When a shorted capacitor of wurtzite AlN (0001) between Pt(111) electrodes (8 cation planes thick, fcc Pt strained to fit the film, abrupt single-domain model, with 1/3 H added for each outermost cation at its top interface) is calculated with LDA on r²SCAN+rVV10 geometries (remark: not checked against measurements; an electrode reconstructed), the difference between the polarities in the two interfaces' mean electron barrier (polarized up minus down) is 0.00 eV and the energy difference between the polarities (polarized up minus down) is 0.43 J/m².
We ran RPBE on r²SCAN+rVV10 geometries on a wurtzite Al0.67Sc0.33N(0001) film sandwiched between two Mo(110) electrodes under short-circuit boundary conditions (8 cation planes thick, ordered alloy with zigzag chains of the rarer cation, bcc Mo strained to fit the film, abrupt single-domain model, with W in place of the metal of the electrode's first plane at its top interface) (remark: not checked against measurements) and found that its difference between the polarities in the two interfaces' mean electron barrier (polarized up minus down) is 0.07 eV and its energy difference between the polarities (polarized up minus down) is -0.25 J/m².
When a polar Pca2_1 Hf0.5Zr0.5O2(001) slab between the (110) faces of two tungsten electrodes shorted together (8 cation planes thick, ordered alloy, bcc W strained to fit the film, single domain, polarization counted from cubic fluorite, with Sn in place of all the outermost cations at its top interface) is calculated with RPBE on r²SCAN+rVV10 geometries (remark: not checked against measurements; an interface reacted), the difference between the polarities in the two interfaces' mean electron barrier (polarized up minus down) is -0.09 eV and the energy difference between the polarities (polarized up minus down) is -0.60 J/m².
We ran r²SCAN+rVV10 on a polar Pca2_1 Hf0.5Zr0.5O2(111) slab between the (0001) faces of two ruthenium electrodes shorted together (6 cation planes thick, ordered alloy, hcp Ru strained to fit the film, abrupt single-domain model, polarization counted from cubic fluorite, with Hf in place of all the outermost cations at its top interface) (remark: not checked against measurements) and found that its difference between the polarities in the two interfaces' mean electron barrier (polarized up minus down) is -0.03 eV, its energy difference between the polarities (polarized up minus down) is -0.01 J/m² and its voltage on the top electrode that makes both polarities equally stable (to first order) is 0.02 V.